DFT results

r²SCAN on HSE06 geometries gives N on O's site next to a vacancy of Mg in MgO (space group Fm-3m) (charge 0, spin 1/2, about Cs symmetry, nucleus: Mg with 5 O at 1.96 to 2.14 Å and 1 N at 2.10 Å, 2.1 Å from the atom with the most spin) (remark: this charge is never the stable one) a magnesium-25 quadrupole coupling constant eQV_zz/h of -5.75 MHz and a spin-up minus spin-down electron count in the atom's Voronoi cell of 0.032 electrons.